Computed values

crystal & space group & theory & volume [Å³/atom] \\
\hline
Mg2Cd2HgSe5 & Imm2 & vdW-DF3-opt2 & 28.1 \\